First-principles data

* AuHgPb8 [C222], -1.5% biaxial strain in the (010) plane: vdW-DF-cx (remark: doubtful) density of states at the Fermi level 0.386 states/eV per atom
* AgPd [P-6m2]: DFT-r2SCAN density of states at the Fermi level 0.471 states/eV per atom, mean Fermi velocity 6.519 10⁵ m/s
* PtNiSi2 [Pmc21]: r2SCAN+rVV10 density of states at the Fermi level 0.228 states/eV per atom
* N2ScTi [P4/mmm]: DFT (LDA) density of states at the Fermi level 0.278 states/eV per atom, mean Fermi velocity 6.700 10⁵ m/s, shear modulus (Hill average) 199.8 GPa, Young's modulus (Hill average) 480.8 GPa, elastic constant C11 523.1 GPa, elastic constant C12 163.5 GPa
* GeSn [F-43m]: DFT-PBE density of states at the Fermi level 0.051 states/eV per atom, shear modulus (Hill average) 29.08 GPa, Young's modulus (Hill average) 71.95 GPa, elastic constant C11 73.42 GPa, elastic constant C12 31.69 GPa, elastic constant C44 36.33 GPa
* N2NbTa [P-6m2], at 6 GPa: MS2 density of states at the Fermi level 0.171 states/eV per atom, mean Fermi velocity 4.702 10⁵ m/s
* Y6AlC2Pb [P4/mmm], -3% biaxial strain in the (001) plane: DFT (LDA) density of states at the Fermi level 0.306 states/eV per atom, energy relative to the unstrained cell 30.49 meV/atom, mean in-plane stress, positive in tension -7.742 GPa
* TiWS2Se2, sheet: DFT-PBE (remark: doubtful) density of states at the Fermi level 0.455 states/eV per atom